Simulation summary

Q: What does r2SCAN with HSE06 band edges give for the point defect Ag$_{\mathrm{i}}$ in argutite (GeO$_{2}$) (remark: a lower state may be missing; such peaks were too low in GaN)?
A: The E$_{em}$ (radiative e⁻ capture, initial charge +2) is 0.77 eV.

Task: estimate the r2SCAN with HSE06 band edges + a polaron self-interaction correction result for the point defect Hf$_{\mathrm{Zn}}$ in ordered Mg$_{0.125}$Zn$_{0.875}$Se (F$\bar{4}$3m, cubic) (ordered alloy, Wyckoff position 4b, coordinated by 4 Se at an average distance of 2.47 Å) (remark: a lower state may be missing; such peaks were too low in GaN).
Answer: PL peak position for radiative hole capture by the +1 charge state 1.42 eV